Calculated properties

A (010) slab of Ta2As (Pnnm) (terminated by Ta over TaAs) was studied in r2SCAN meta-GGA, where its outer atoms move out from slab middle (Ta) equals -0.35 Å.

Within r2SCAN meta-GGA, the (001) surface of MnCo4Al5 (P4/mmm) (ending in Al over Co, Al, Co, Al, Co, Al and Co and, on the other side, ending in Mn over Al) is found to have a mean surface energy of 1.86 J/m² and a mean tensile surface stress averaged over directions of 1.5 N/m.

Ni on Y's site in YOF (Pnma) was studied in r2SCAN with HSE06 band edges, where its emission width at 300 K (electron capture at charge 0) equals 0.80 eV.

Sr migration by the vacancy mechanism in SrAu3Ge (P4/nmm) (path: the easiest) was studied in r2SCAN on a learned potential's paths, where its migration barrier equals 1.38 eV.